Calculations on LaOsGe₃ (I4mm) (r2SCAN lattice parameters and atomic positions) with r²SCAN + spin-orbit coupling + Boltzmann transport with a constant mean free path (remark: the same calculation in r2SCAN missed its lab check) yield an ordinary weak-field Hall coefficient at 295 K (negative if electron-like) (field along a) of 0.915 ×10⁻¹⁰ m³/C, an ordinary weak-field Hall coefficient at 295 K (negative if electron-like) (field along c) of 1.36 ×10⁻¹⁰ m³/C and an ordinary weak-field Hall coefficient at 295 K (negative if electron-like) (averaged over directions) of 1.06 ×10⁻¹⁰ m³/C.

Calculations on one Ta atom on a substrate-free GaS single layer with an isolated S vacancy in the uppermost S plane (at the energy maximum along the penetration reaction coordinate) with r²SCAN+rVV10 (remark: the top is a crossing of two electronic states) yield a deformation energy of the sheet of 0.91 eV.

Calculations on a 180° wall with an (100) wall plane in the polar o-phase (Pca2_1) of HfO₂ (tetragonal distortion pattern preserved, polar layers offset by half a unit cell, strain perpendicular to the polar axis of -1.5% along a and 0% along b) with r²SCAN+rVV10 (remark: not checked against measurements) yield a calculated band gap (of a single domain, on the supercell's k-mesh) of 4.98 eV, a calculated band gap (with the walls, on the supercell's k-mesh) of 4.87 eV, a valence band edge relative to a single domain's of 0.06 eV and a conduction band edge relative to a single domain's of -0.05 eV.

With transition-state theory on r²SCAN-D4//PBE0-D3(BJ), we obtain for the gas-phase reaction Y(NEt2)3 → YH(NEt2)2 + EtN=CHMe (remark: not checked against measurements; the saddle lies below the separated products) a log10 of the high-pressure rate constant in s⁻¹ (200 °C) of 0.4, a log10 of the high-pressure rate constant in s⁻¹ (300 °C) of 4.1 and a log10 of the high-pressure rate constant in s⁻¹ (400 °C) of 6.4.

Calculations on the etch step (*O)2(*SiH)SiF + HF(g) → (*O)2SiF2 + *SiH2 (HF breaking the Si-Si dimer bond; O inserted in two of its back bonds) on Si(100)-(2×1):H with one H on each dimer atom (1.18 nm² supercell) with transition-state theory on rev-vdW-DF2//r²SCAN+rVV10 (remark: r2SCAN+rVV10 missed its lab check on barriers) yield a log10 of the rate of crossing the barrier in s⁻¹ (from the gas at 1 Torr, per free site, 25 °C) of -17.1, a log10 of the rate of crossing the barrier in s⁻¹ (from the gas at 1 Torr, per free site, 250 °C) of -8.5, a log10 of the rate of crossing the barrier in s⁻¹ (from the gas at 1 Torr, per free site, 600 °C) of -3.8, a log10 of the rate constant of crossing the barrier in s⁻¹ (from the adsorbed state, 25 °C) of -11.3 and a log10 of the rate constant of crossing the barrier in s⁻¹ (from the adsorbed state, 250 °C) of -1.4.

Calculations on gaseous InMeI2 (name: diiodo(methyl)indium) with binary-encounter-Bethe (BEB) theory on Hartree-Fock orbitals with an ωB97M-V threshold (remark: not checked against measurements) yield a total electron-impact ionization cross section at 10 eV of 0.184 Å², a total electron-impact ionization cross section at 12 eV of 1.85 Å², a total electron-impact ionization cross section at 15 eV of 4.83 Å², a total electron-impact ionization cross section at 20 eV of 9.05 Å², a total electron-impact ionization cross section at 30 eV of 13.7 Å² and a total electron-impact ionization cross section at 50 eV of 16.8 Å².

With r2SCAN, we obtain for Sc at the Σ5 (210)[001] symmetric tilt grain boundary in fcc Ir (1.21 solute atoms per nm²) (remark: this method missed its lab check) a segregation energy from its most stable site in bulk Ir (negative if bound) (most stable site) of -0.77 eV.

With RPBE//rev-vdW-DF2, we obtain for a C₂H₅ surface species on NiSi(010) with Ni and Si in the outermost layer (axis lengths b < a < c) (remark: the same calculation in rev-vdW-DF2 missed its lab check) a formation energy (against CH4(g) and H2(g)) of 1.04 eV.